Simulation summary

At the r²SCAN level, Rb2ZnCoCl6 [P-3m1] shows a magnetic moment of 0.30 μ_B/atom.
According to GGA-PBE, BaFe3Pb6 [Cmcm] has a magnetic moment of 0.70 μ_B/atom.